Calculated properties

Formula	Space group	Theory	avg. Im ε_inter for λ from 800 to 2500 nm
Mn2BiTe	P-6m2	r2SCAN meta-GGA	10